| Compound | Symmetry | System | Theory | Remark | Result |
|---|---|---|---|---|---|
| the gas-phase dissociative electron attachment e⁻ + TiEtCl → TiEt + Cl⁻ | - | - | r2SCAN-D4//ωB97X-D3(BJ) | not checked against measurements | thermochemical threshold energy at 0 K 1.49 eV |
| AlN (aluminum nitride) | - | interstitial nitrogen, charge -2, spin 1/2, about Cs symmetry, nucleus: Al with 5 N at 1.90 to 1.99 Å, 1.9 Å from the atom with the most spin, mean of 2 alike | PBEsol on HSE06 geometries | this charge is never the stable one | quadrupole coupling eQVzz/h of ²⁷Al 7.00 MHz; net spin on the atom (in its Voronoi cell) 0.002 electrons |
| ZrN (zirconium nitride) | No. 225 | N vacancy at the cation-centered (111) coherent twin boundary | r²SCAN | - | relaxation volume (far from the fault) 0.2 Å³ |
| (CH₃)₂NNH₂/Ru(0001) | - | - | optB88-vdW//rev-vdW-DF2 | the same calculation in rev-vdW-DF2 missed its lab check on binding energies | harmonic free energy of adsorption at 10 Pa (200 °C) -0.43 eV; harmonic free energy of adsorption at 10 Pa (300 °C) -0.15 eV; harmonic free energy of adsorption at 10 Pa (400 °C) 0.12 eV |
| anatase TiO₂:Al,Ta (4 Al and 4 Ta at Ti sites, 8-formula-unit cell) | - | lowest arrangement found, stress-free, space group P2/c, the ideal anatase cell's axes a ≤ b, single domain at 0 K and fixed strain | LDA | the same calculation in r2SCAN+rVV10 missed its lab check | mean static permittivity 13.1; static permittivity along a 12.4; static permittivity along b 12.4; static permittivity along c 14.4 |
| intermetallic Al₃Ta | No. 139 | chemical (antisite) disorder, D022 structure, long-range order parameter 0.75, where 1 is ordered and 0 random | PBEsol | - | shortest distance from Ta to the nearest Ta 2.69 Å; shortest distance from Ta to the nearest Al 2.68 Å; shortest distance from Al to the nearest Al 2.64 Å |
| Al-substituted Ge (Fd-3m, dopant site fraction 3.12%, dopant density 1.4×10²¹ cm⁻³) | - | periodic array of neutral dopants, at the undoped r2SCAN lattice, no spin-orbit coupling, conduction band edge taken at L | r²SCAN | the same calculation in HSE06 missed its lab check; the band edge that is followed isn't the host's outermost in this method | calculated change in the band gap (undoped host with as many holes in jellium) 0.015 eV |
| adsorbed cobalt cluster of 4 atoms on the clean Ti-terminated TiN(111) surface | - | unreacted with the surface | PBEsol | the same calculation in r2SCAN+rVV10 missed its lab check; the slab's magnetism may be an artefact; its magnetic state differs between methods | energy of the heaped or upright form less the flat-lying form 1.63 eV |
| AlH(CH₃)₂Cl* + TiCl₃* -> Al(CH₃)₂Cl* + TiHCl₃* on γ-TiAl(110) with Al termination | - | - | RPBE//rev-vdW-DF2 | a bond is so stretched that an adsorbate may be little more than its pieces; may include the slab's own magnetism; the barrier may be far too high, as the path may not begin at the reactant's lowest pose; the path may not begin at the reactant's pose; no saddle, as the path falls straight to the products | energy of the proposed path's top above the separately adsorbed reactants 0.55 eV |
| fluorine-terminated m-ZrO₂(1̄11) with a F surface density of 18.0 nm⁻² | - | ligand transfer F* + AlCl3 → Cl* + AlFCl2, which hands Cl to a top Zr atom (originally bonded to 5 F and 3 O), 1.33 nm² cell | r2SCAN+rVV10 | the starting site has a lower form; the surface is metastable, as it has a lower form | Bader charge of the reacting Zr atom at the transition state 2.69 e; Bader charge of the reacting F atom at the transition state -0.86 e; Bader charge of the reacting Al atom at the transition state 2.53 e; Bader charge of the reacting Cl atom at the transition state -0.60 e |
| In-Ga-Zn oxide (amorphous, 3:1:2 metal atomic ratio) | - | O atom (bonded to 1 In, 2 Ga and 1 Zn; 3.12 Å from the defect) at an O vacancy holding two H (charge +2; as one H on metal and a hydroxyl; the missing O was bonded to 2 In and 1 Ga; nearest metals In at 2.1 Å, In at 2.4 Å, Ga at 2.4 Å, Ga at 3.2 Å and Zn at 3.5 Å) | r²SCAN | not checked against measurements; a learned potential made the glass; without the cell's charged background, about 0.2 eV higher per unit of positive charge; with the core hole its sign may differ | initial-state O 1s binding-energy shift (relative to its element's mean in the defect-free film) 0.08 eV; initial-state O 1s binding-energy shift (relative to the same atom without the defect) 0.34 eV |
| layered hexagonal ZnO, held flat, with Ti substituted on 2.08% of cation sites and 2.08% of cation sites left vacant for charge compensation | - | stress-free, one quasi-random Zn46TiO48 cell | HSE06 on r2SCAN+rVV10 geometries | not checked against measurements | energy relative to the wurtzite phase 111.1 meV per formula unit |
| gas-phase dissociation Ir(C5Me5)⁻ → Ir + C5Me5⁻ | - | - | ωB97M-V//ωB97X-D3(BJ) | not checked against measurements; includes a large, rough spin-orbit shift | dissociation energy at 0 K 2.60 eV |
| CuCl/Cu(111) | - | - | optB88-vdW//rev-vdW-DF2 | the same calculation in rev-vdW-DF2 missed its lab check | adsorption energy (negative if bound) -2.46 eV; formation energy (against Cu(s), HCl(g) and H2(g)) -0.44 eV |
| 4H-SiC | - | vanadium replacing carbon, 4H polytype, quasi-cubic (k) C site, charge +3, V relaxed off the site, like an interstitial beside a vacancy, no free-carrier scattering, averaged over directions | r2SCAN + T-matrix and Boltzmann transport | this method missed its lab check on dopants that give free carriers; the defect's scattering is probably a little low; rough, as it's largely extrapolated to long waves | lattice thermal conductivity at 300 K (1e21 defects/cm³) 59.0 W/(m K) |
| gas-phase reaction CuCl(PH3) → CuCl + PH3 | - | - | a collision-limit estimate on ωB97M(2)//PBE0-D3(BJ) | not checked against measurements | log10 of an upper bound on the high-pressure rate constant in s⁻¹ (200 °C) -3.7; log10 of an upper bound on the high-pressure rate constant in s⁻¹ (300 °C) -0.1; log10 of an upper bound on the high-pressure rate constant in s⁻¹ (400 °C) 2.5 |
| H-adatom–Mo-vacancy complex in a free-standing 2H-MoTe₂ monolayer | - | - | rev-vdW-DF2 | the same atoms are lower as another defect; not checked against measurements | formation energy when neutral (from H2 gas and bcc Mo) 3.85 eV |
| gaseous OsOF2 | - | name: difluorooxoosmium | binary-encounter-Bethe (BEB) theory on Hartree-Fock orbitals with an ωB97M-V threshold | not checked against measurements; Hartree-Fock's electronic state may differ from DFT's | peak total electron-impact ionization cross section 7.46 Å²; electron energy at the peak of the ionization cross section 104 eV |
| monoclinic HfO₂ | - | carbon–carbon defect pair (C_O–C_O), in its lowest form at each charge | DD-r2SCAN | not checked against measurements | relaxation volume (charge +1, Fermi level at the valence band top) 1.8 Å³; relaxation volume (charge +1, Fermi level at the conduction band bottom) 3.1 Å³ |
| aqueous Si–N bond cleavage by HF at a SiF-NH corner site of the Si₄(NH)₆ cage model of silicon nitride (other corners H-terminated) | - | 3 further explicit waters, etchant at 1 mol/L, an alternative to the lowest path found, associative path | LC-ωPBE-D3(BJ)/SMD//B3LYP-D4 | this method missed its lab check; ωB97M-V's Si-N barriers are far below those from measured etch rates | Gibbs energy barrier at 25 °C (largest rise from the reactants or any minimum reached first) 41.2 kJ/mol |
| GaN (gallium nitride) | - | nitrogen–nitrogen defect pair (Nᵢ–Nᵢ), in its lowest form at each charge | r²SCAN | not checked against measurements | lowest principal value of the elastic dipole (positive if it expands the crystal) (charge 0) 15.3 eV; middle principal value of the elastic dipole (positive if it expands the crystal) (charge 0) 23.3 eV; highest principal value of the elastic dipole (positive if it expands the crystal) (charge 0) 33.1 eV |
| the aqueous cleavage of the Ge-Si bond of GeH2(SiH3)-SiH3 (a cluster model of SiGe) by OH⁻ with N(CH3)4⁺ | - | 3 further explicit waters, etchant at 1 mol/L, its parts already together, direct path with no adduct | ωB97M-V/C-PCM//B3LYP-D4 | this method missed its lab check; the change with temperature is unreliable; ωB97M-V's barriers for Ge and SiGe are far above those from measured etch rates | log10 of the Eyring rate per bond in s⁻¹ (80 °C, 1 mol/L of preassociated etchant) -4.5 |
| Cu-site Ta at the symmetric tilt grain boundary with (101) boundary plane and [010] tilt axis in θ-CuAl₂ | - | one solute atom per 0.92 nm² | PBEsol | not checked against measurements; a lower structure of the clean boundary exists | Rice-Wang change in the work of separation per solute atom (negative if embrittling) (solute at its most stable site on either fracture surface) -0.18 eV |
| clean (100) surface of silicon with buckled dimers in a p(2×2) arrangement | - | one impact of a neutral 35 eV Ar atom, incident along the normal, aimed at a point 0.1 Å from the highest Si atom, on a line that passes 0.10 Å from Si at the top and 1.82 Å from Si 1.4 Å below the top, slab at 0 K, depths below the host's highest atom, negative above it | r2SCAN molecular dynamics | one trajectory, not a mean | gain in potential energy (at 1 fs) 0.02 eV; gain in potential energy (at 6 fs) 0.19 eV; gain in potential energy (at 11 fs) 1.10 eV; gain in potential energy (at 16.2 fs) 3.73 eV; gain in potential energy (at 22 fs) 13.77 eV; gain in potential energy (at 42 fs) 7.85 eV |